rhombohedral Cd₂AsBr (R3m, #160), at a pressure of 2 GPa; MACE-MPA-0 (machine-learned potential); cell volume per atom 31 Å³/atom
Ta3WC4 (C2/m), -1.5% biaxial strain in the (001) plane; PBE; cell volume per atom 11 Å³/atom
monoclinic Fe₂CoNiB₄ (Pm, #6), +3% (010) biaxial strain; MACE-MPA-0 (machine-learned potential); cell volume per atom 8 Å³/atom
monoclinic Y₄Sc₂InGaN₈ (Cm, #8), -3.6% (001) biaxial strain; CHGNet 0.3.0 (machine-learned potential); cell volume per atom 13 Å³/atom